the transition state of the gas-phase ligand exchange Si(CH3)3(N(CH3)2) + SiCl(CH3)3 → SiCl(CH3)2(N(CH3)2) + Si(CH3)4 (S = 0 pathway, step 1 of 2) was studied in ωB97X-D3(BJ), where its absolute frequency of the imaginary mode equals 179 cm-1, its additional inter-reactant H–Si bond distance equals 1.93 Å, its H-Si Mayer bond order (extra bond between the reactants) equals 0.16, its additional inter-reactant H–Cl bond distance equals 2.01 Å, its H-Cl Mayer bond order (extra bond between the reactants) equals 0.16 and its sum of Hirshfeld charges on the atoms of the first reactant equals 0.17 e. the transition state of the gas-phase protolysis Pt(CH3)3Cp + CH3C(O)OH → Pt(CH3C(O)O)(CH3)2Cp + CH4 (along the singlet reaction coordinate) was studied in ωB97X-D3(BJ), where its absolute frequency of the imaginary mode equals 1352 cm-1 and its sum of Hirshfeld charges on the atoms of the first reactant equals 0.13 e. Within ωB97X-D3(BJ), the transition state of the gas-phase oxidative addition Rh(hfac)(CO)2 + CH4 → RhH(hfac)(CH3)(CO)2 (singlet path; hfac: hexafluoroacetylacetonate) is found to have an absolute frequency of the imaginary mode of 986 cm-1 and a sum of Hirshfeld charges on the atoms of the first reactant of 0.01 e. the third transition state in the aqueous cleavage of the Si-O bond of Si(OH)F2-OH by HF (3 further explicit waters, etchant at 1 mol/L, associative path; at this point: Si-O breaks) was studied in B3LYP-D4/C-PCM (remark: the vibrations don't confirm a saddle), where its imaginary-mode frequency ν$_i$ (magnitude) equals 27 cm-1. Within ωB97X-D3(BJ), the transition state of the gas-phase protolysis MnCp2 + CH3SH → Mn(CH3S)Cp + CpH (sextet path) is found to have an absolute frequency of the imaginary mode of 1177 cm-1, a sum of Hirshfeld charges on the atoms of the first reactant of 0.02 e and a net spin population on the first reactant fragment of 4.89. Within ωB97X-D3(BJ), the transition state of the gas-phase ligand exchange NbI5 + TiCl4 → NbClI4 + TiCl3I (singlet path, step 2 of 2) is found to have an absolute frequency of the imaginary mode of 30 cm-1, an additional inter-reactant I–Ti bond distance of 2.79 Å, an I-Ti Mayer bond order (extra bond between the reactants) of 0.67 and a sum of Hirshfeld charges on the atoms of the first reactant of 0.23 e. Within ωB97X-V, the transition state of the gas-phase ligand metathesis of RuCl2(CO)3 with Al(CH3)3 yielding Ru(CH3)Cl(CO)3 and Al(CH3)2Cl (2-step reaction in the singlet state, step 2) is found to have an absolute frequency of the imaginary mode of 59 cm-1 and a sum of Hirshfeld charges on the atoms of the first reactant of -0.06 e. the transition state for gas-phase ligand exchange between GaH$_2$(CH$_3$) and AlH$_3$ to give GaH$_3$ and AlH$_2$(CH$_3$) (along the singlet reaction coordinate) was studied in ωB97X-D3(BJ), where its absolute frequency of the imaginary mode equals 354 cm-1, its additional inter-reactant Ga–Al bond distance equals 2.57 Å, its Ga-Al Mayer bond order (extra bond between the reactants) equals 0.35, its additional inter-reactant H–Al bond distance equals 1.67 Å, its H-Al Mayer bond order (extra bond between the reactants) equals 0.60 and its sum of Hirshfeld charges on the atoms of the first reactant equals -0.01 e. Within ωB97X-D3(BJ), the transition state of the gas-phase protolysis Pt(MeCp)(CH3)3 + CH3SH → Pt(CH3S)(CH3)3 + MeCpH (singlet path; MeCpH: 1-methylcyclopentadiene) is found to have an absolute frequency of the imaginary mode of 966 cm-1, an additional inter-reactant C–S bond distance of 4.46 Å, a C-S Mayer bond order (extra bond between the reactants) of 0.13 and a sum of Hirshfeld charges on the atoms of the first reactant of 0.04 e. the HfH$_2$(CH$_3$O)$_2$ + H$_2$ → HfH$_3$(CH$_3$O) + CH$_3$OH protolysis transition state in the gas phase (along the singlet reaction coordinate) was studied in ωB97X-D3(BJ), where its absolute frequency of the imaginary mode equals 1116 cm-1, its additional inter-reactant Hf–H bond distance equals 2.11 Å, its Hf-H Mayer bond order (extra bond between the reactants) equals 0.20 and its sum of Hirshfeld charges on the atoms of the first reactant equals 0.03 e. Within ωB97X-D3(BJ), the SiBr$_4$ + CH$_3$C(O)OH → SiBr$_3$OC(CH$_3$)(O) + HBr protolysis transition state in the gas phase (along the singlet reaction coordinate) is found to have an absolute frequency of the imaginary mode of 144 cm-1 and a sum of Hirshfeld charges on the atoms of the first reactant of -0.25 e. Within ωB97X-D3(BJ), the transition state for the gas-phase silylation reaction NbI$_5$ + SiHCl$_3$ → Nb(SiCl$_3$)I$_4$ + HI (along the singlet reaction coordinate) is found to have an absolute frequency of the imaginary mode of 64 cm-1, an additional inter-reactant Nb–Cl bond distance of 3.28 Å, a Nb-Cl Mayer bond order (extra bond between the reactants) of 0.15 and a sum of Hirshfeld charges on the atoms of the first reactant of 0.11 e.